Calculated properties

Calculations on a complex of a Mg-for-Si substitution and an As-for-Si substitution in alpha-quartz SiO2 (charge 0, spin 1/2, about C1 symmetry, nucleus: O with 1 Si at 1.61 Å and 1 Mg at 1.90 Å, with the most spin) with HSE06 (remark: HSE06, which gave the structure, may spread the hole too far) yield a ¹⁷O A_iso of -34.5 MHz, an axial component of the ¹⁷O hyperfine tensor, (A∥ − A_iso)/2 of -89.0 MHz, a ¹⁷O quadrupole coupling constant of -9.45 MHz, a quadrupolar asymmetry parameter η_Q of 0.75, a local spin population from Voronoi analysis of 0.572 electrons and a s contribution to the site's PAW-sphere spin magnetisation of 0.008 electrons.
Calculations on interstitial Ta in monoclinic HfO2 (P21/c) (charge +2, spin 1/2, about C1 symmetry, nucleus: O with 4 Hf at 2.15 to 2.46 Å, 1 Ta at 2.39 Å and 1 O at 2.41 Å, 2.39 Å from the atom with the most spin) with PBEsol on HSE06 geometries yield a ¹⁷O A_iso of -13.0 MHz, an axial component of the ¹⁷O hyperfine tensor, (A∥ − A_iso)/2 of -1.12 MHz, a ¹⁷O quadrupole coupling constant of -2.86 MHz and a local spin population from Voronoi analysis of 0.015 electrons.